Simulation summary

HSE06 predicts that MgTi2Se4 [C2/m] has a size of the largest magnetic moment inside any titanium atomic sphere of 0.83 μB.